crystal	symmetry	functional	largest longitudinal e [C/m²]	largest longitudinal d [pC/N]	largest shear d [pC/N]	size of hydrostatic d [pC/N]	largest longitudinal g [mV m/N]	largest thickness coupling k2 [%]
Ag2In2SiSe6	Cc	r2SCAN+rVV10 and r2SCAN	0.38	9.0	13.1	2.8	86.2	2.3
BaSrCaSeO6	F-43m	r2SCAN meta-GGA	0.99	8.2	14.3	0.0	46.5	2.8